DFT results

Compound & Symmetry & Theory & Result \\
\hline
lanthanum magnesium zinc germanide (La2MgZn4Ge3) & P-4m2, No. 115 & r²SCAN & plasma frequency 2.91 eV; rms Fermi velocity 4.98 ×10⁵ m/s; resistivity times mean free path 31.1 ×10⁻¹⁶ Ω m²; lowest plasma frequency 2.56 eV; highest plasma frequency 3.07 eV; resistivity times mean free path along best axis 28.9 ×10⁻¹⁶ Ω m² \\
SrLaMgNbO6 & I-4, No. 82 & r²SCAN & electron effective mass 1.90 m_e \\
Ca6Ag5Sn & Immm & r²SCAN & field gradient Vzz (Sn) -7.09 ×10²¹ V/m²; field gradient's asymmetry (Sn) 0.38 \\
PrPS & Pnma, No. 62 & r²SCAN & volume 22.6 Å³/atom \\